Simulation summary

Within r2SCAN+rVV10, 2H-MoS$_2$ (P63/mmc) with a substitutional Si_S density of 7.7×10²⁰ cm⁻³ (2.08% of the S sublattice) (bulk, supercell model with neutral dopants, fixed undoped r2SCAN+rVV10 lattice, Wyckoff site symmetry 3m) (remark: not checked against measurements) is found to have a mean nearest-neighbour distance of silicon of 2.417 angstrom, an off-site displacement of the silicon atom of 0.01 angstrom and a mean undoped-host bond length at the substitution site of 2.405 angstrom.
Within r2SCAN meta-GGA, AlP (F-43m) with Si on 6.25% of the Al sites (1.5×10²¹ cm⁻³) (periodic array of neutral dopants, at the undoped r2SCAN lattice, site symmetry -43m) (remark: not checked against measurements) is found to have a mean nearest-neighbour distance of silicon of 2.296 angstrom, an off-site displacement of the silicon atom of 0.00 angstrom and a mean undoped-host bond length at the substitution site of 2.372 angstrom.